{"compound": "P4N3Cl11", "space_group": "P1", "method": "r2SCAN+D4", "magnetic moment per atom [μB/atom]": 0.00}
{"compound": "Nb3PdH3", "space_group": "P4/mmm", "method": "DFT (r2SCAN)", "magnetic moment per atom [μB/atom]": 0.00}
{"compound": "BaNi2V2O8", "space_group": "R-3", "method": "DFT-PBEsol", "magnetic moment per atom [μB/atom]": 0.00}
{"compound": "TlTaS3", "space_group": "P63mc", "method": "hybrid DFT (HSE06)", "magnetic moment per atom [μB/atom]": 0.00}
{"compound": "HfO2", "space_group": "Pmn21", "method": "hybrid DFT (HSE06)", "magnetic moment per atom [μB/atom]": 0.00}
{"compound": "Cs2NaScCl6", "space_group": "R-3m", "method": "r2SCAN+rVV10", "magnetic moment per atom [μB/atom]": 0.00}
{"compound": "NaPbLuF6", "space_group": "P3", "method": "PBE0", "magnetic moment per atom [μB/atom]": 0.00}
{"compound": "rhombohedral AsI3", "space_group": "R-3", "method": "r2SCAN+D4", "magnetic moment per atom [μB/atom]": 0.00}
{"compound": "CaCu5-type LaNi5", "space_group": "P6/mmm", "method": "DFT-PBEsol", "remark": "the magnetic order is undecided", "magnetic moment per atom [μB/atom]": 0.21}
{"compound": "Y4GeTe4", "space_group": "P-3m1", "method": "r2SCAN+rVV10", "magnetic moment per atom [μB/atom]": 0.00}
{"compound": "B2 TiPt", "method": "DFT-PBE", "magnetic moment per atom [μB/atom]": 0.00}
{"compound": "Rb2PtTe2", "space_group": "Immm", "method": "HSEsol", "magnetic moment per atom [μB/atom]": 0.00}
{"compound": "PdB", "space_group": "P63/mmc", "method": "DFT (r2SCAN)", "magnetic moment per atom [μB/atom]": 0.00}
{"compound": "La2NiMnO6", "space_group": "Fm-3m", "method": "DFT-PBE", "magnetic moment per atom [μB/atom]": 0.50, "measured": "La2NiMnO6 (double perovskite, P21/c): saturation moment per atom = 0.496 μB (ceramic, low temperature)"}
{"compound": "MnU2O6", "space_group": "P42/mnm", "method": "r2SCAN+U", "magnetic moment per atom [μB/atom]": 0.00}
{"compound": "CaZn", "space_group": "Pm-3m", "method": "r2SCAN+rVV10", "magnetic moment per atom [μB/atom]": 0.00}